Calculations on AlEt3 adsorbed on fluorinated bixbyite Y2O3(111), with 3.1 bridging F per nm² (coverage 0.52 per nm², intact) with r2SCAN+rVV10 yield a shortest bond from adsorbate C to surface Y of 2.79 Å, a shortest bond from adsorbate Al to surface O of 1.81 Å and a largest change in Al-C bond length on adsorption of 0.099 Å.